{"compound": "NbTi2W3N6", "space_group": "P3m1", "method": "RPBE", "formation energy from the elements [eV per atom]": -0.60}
{"compound": "Zn2SeTe", "space_group": "P-4m2", "method": "MACE-MPA-0 (machine-learned potential)", "formation energy from the elements [eV per atom]": -0.58}
{"compound": "BiVO3", "space_group": "R3m", "method": "r2SCAN meta-GGA", "remark": "doubtful: it includes the strain energy of another functional's geometry", "formation energy from the elements [eV per atom]": -1.90}
{"compound": "SnSiO4", "space_group": "P321", "method": "DFT (PBE)", "remark": "doubtful: it includes the strain energy of another functional's geometry", "formation energy from the elements [eV per atom]": -1.87}
{"compound": "AuSbSn2O6", "space_group": "Pmm2", "method": "DFT (PBE)", "formation energy from the elements [eV per atom]": -1.01}
{"compound": "Ta2Nb2TiC5", "space_group": "Cm", "method": "DFT-LDA", "remark": "doubtful: it includes the strain energy of another functional's geometry", "formation energy from the elements [eV per atom]": -0.74}
{"compound": "As2FeAlO6", "space_group": "R3m", "method": "DFT (PBEsol)", "formation energy from the elements [eV per atom]": -1.63}
{"compound": "CoFe", "space_group": "Pm-3m", "method": "DFT (PBEsol)", "formation energy from the elements [eV per atom]": -0.03}
{"compound": "Pt4C", "space_group": "Pm-3m", "method": "r2SCAN meta-GGA", "formation energy from the elements [eV per atom]": 0.48}
{"compound": "ScInAl2N4", "space_group": "Ama2", "method": "PET-OMat-S (machine-learned potential)", "formation energy from the elements [eV per atom]": -1.06}
{"compound": "Ba2Cu3O4Cl2", "space_group": "I4/mmm", "method": "SevenNet-0 (machine-learned potential)", "formation energy from the elements [eV per atom]": -1.59}
{"compound": "Ge2SnSe2Te", "space_group": "Imm2", "method": "r2SCAN+rVV10", "remark": "doubtful: it includes the strain energy of another functional's geometry", "formation energy from the elements [eV per atom]": -0.20}
{"compound": "ZrTiGe2", "space_group": "Pmma", "method": "SCAN", "remark": "doubtful: it includes the strain energy of another functional's geometry", "formation energy from the elements [eV per atom]": -0.59}
{"compound": "Al2NP", "space_group": "R3m", "method": "DFT (PBE)", "formation energy from the elements [eV per atom]": -0.67}
{"compound": "SnSiGe2", "space_group": "P31m", "method": "DFT (PBEsol)", "formation energy from the elements [eV per atom]": 0.09}
{"compound": "CaLaAl8", "space_group": "Cmmm", "method": "PET-OMat-S (machine-learned potential)", "formation energy from the elements [eV per atom]": -0.28}
{"compound": "HfTi3O8", "space_group": "P-4m2", "method": "PW91", "formation energy from the elements [eV per atom]": -3.28}
{"compound": "BaAgFeAs2", "space_group": "F222", "method": "PET-OMat-S (machine-learned potential)", "formation energy from the elements [eV per atom]": -0.37}
{"compound": "MnAs (manganese monoarsenide)", "space_group": "P63/mmc", "system": "initial space group P63/mmc", "method": "MACE-MPA-0 (machine-learned potential)", "formation energy from the elements [eV per atom]": -0.28, "experiment": "formation enthalpy = -59 kJ/mol (single crystal, 298.15 K)"}
{"compound": "Al3P2Sb", "space_group": "P3m1", "method": "DFT (PBEsol)", "formation energy from the elements [eV per atom]": -0.35}
{"compound": "In2GaAlN4", "space_group": "Cm", "method": "DFT-LDA", "remark": "doubtful: it includes the strain energy of another functional's geometry", "formation energy from the elements [eV per atom]": -0.77}
{"compound": "PtCdSeTe", "space_group": "P4/mmm", "method": "DFT (PBEsol)", "formation energy from the elements [eV per atom]": -0.19}
{"compound": "KYCu2O4", "space_group": "Amm2", "method": "SevenNet-0 (machine-learned potential)", "formation energy from the elements [eV per atom]": -1.53}
{"compound": "BiSbSeTe2", "space_group": "Cm", "method": "DFT (PBEsol)", "formation energy from the elements [eV per atom]": -0.21}